[HSE06 on r2SCAN geometries] low-density amorphous InGaZnO4 (4.75 g/cm³), O atom (bonded to 2 In and 1 Ga; 3.89 Å from the defect) at an O vacancy (charge +2; the missing O was bonded to 3 In; nearest metals In at 2.3 Å, In at 2.5 Å, In at 2.7 Å, Ga at 3.2 Å and Ga at 3.6 Å) (remark: such values missed their lab check; a learned potential made the glass): ¹⁷O NMR quadrupolar coupling parameter C_Q = 4.91 MHz